{"compound": "ZnAlVO4", "space_group": "Imma", "method": "r²SCAN+U", "elastic modulus c44 [GPa]": 92.7, "elastic modulus c55 [GPa]": 118, "elastic modulus c66 [GPa]": 61.0}
{"compound": "Mn2Si2O7", "space_group": "C2/m", "method": "r²SCAN+U", "effective mass m_n* for electrons 8° away from [10−1] [m0]": 8.5, "electron effective mass perpendicular to that direction [m0]": 1.0}
{"compound": "Ni2PtAu", "space_group": "Pmmm", "method": "DFT (r2SCAN)", "ρ × λ (worst axis) [×10⁻¹⁶ Ω m²]": 9.99, "transport spin polarization P_t [%]": 40}
{"compound": "Ba3AuAl4", "space_group": "Pmmn", "method": "DFT (r2SCAN)", "elastic modulus c11 [GPa]": 49.4, "elastic modulus c12 [GPa]": 20.0, "elastic modulus c13 [GPa]": 22.9, "elastic modulus c22 [GPa]": 46.5, "elastic modulus c23 [GPa]": 14.1, "elastic modulus c33 [GPa]": 76.6}
{"compound": "Ca6Mg5Ag", "space_group": "Cmmm", "method": "DFT (r2SCAN)", "shear elastic modulus [GPa]": 14.7, "E [GPa]": 37.6, "Poisson ratio (ν)": 0.27, "theoretical density [g/cc]": 2.15, "hydrostatic bulk modulus [GPa]": 27.8, "universal anisotropy index A^U": 2.8}
{"compound": "NaSb2F7·H2O", "space_group": "P21/c", "system": "121Sb Mössbauer spectrum", "method": "DFT (r2SCAN)", "average isomer shift relative to InSb [mm/s]": -6.21}
{"compound": "monohydrocalcite (CaCO3·H2O)", "method": "r²SCAN+rVV10", "elastic modulus c15 [GPa]": 1.9}
{"compound": "CsNaNp2Cl8", "space_group": "C2/m", "method": "hybrid DFT (HSE06)", "calculated direct gap E_g^dir [eV]": 3.63}
{"compound": "KCuTiSe2S", "space_group": "P21/m", "method": "DFT (r2SCAN)", "Cu NQCC (absolute value) [MHz]": 7.20, "highest NQR transition frequency for Cu [MHz]": 3.64, "V_zz(Ti) [×10²¹ V/m²]": -2.55, "EFG asymmetry parameter η at the Ti site": 0.40, "Ti NQCC (absolute value) [MHz]": 15.2, "highest NQR transition frequency for Ti [MHz]": 3.21}
{"compound": "La5Zn3", "space_group": "I4/mcm", "method": "DFT (r2SCAN)", "NN La–La separation [angstrom]": 2.95, "NN Zn–Zn separation [angstrom]": 2.95, "shortest La–Zn bond length [angstrom]": 3.19}
{"compound": "C6H8FNO2", "space_group": "P212121", "method": "r²SCAN+rVV10", "V_zz(N) [×10²¹ V/m²]": -7.64, "EFG asymmetry parameter η at the N site": 0.63, "N NQCC (absolute value) [MHz]": 3.78, "highest NQR transition frequency for N [MHz]": 3.43, "V_zz(F) [×10²¹ V/m²]": 27.4, "EFG asymmetry parameter η at the F site": 0.01}
{"compound": "Rb2RuI2Cl4", "space_group": "C2/m", "method": "r²SCAN+rVV10", "effective mass of electrons at an angle of 16° to the normal of the ab plane [m0]": 0.90, "m_e* along b [m0]": 2.5}
{"compound": "Co2Mn3Cr(PO4)6", "space_group": "P1", "method": "hybrid DFT (HSE06)", "calculated direct gap E_g^dir [eV]": 2.15}
{"compound": "TaAl", "space_group": "P21/m", "method": "DFT (r2SCAN)", "spectral reflectance R(λ) at 450 nm [%]": 49, "spectral reflectance R(λ) at 550 nm [%]": 49, "spectral reflectance R(λ) at 633 nm [%]": 52, "spectral reflectance R(λ) at 650 nm [%]": 53}
{"compound": "Ca2PdAg", "space_group": "P21/m", "method": "DFT (r2SCAN)", "Ca 3d contribution to N(E_F) in states per eV per Ca atom": 0.33, "Pd 4d contribution to N(E_F) in states per eV per Pd atom": 0.085, "Ag 4d contribution to N(E_F) in states per eV per Ag atom": 0.022}
{"compound": "C12H9ClN2O4", "space_group": "P-1", "method": "r²SCAN+rVV10", "electron effective mass [m0]": 2.30}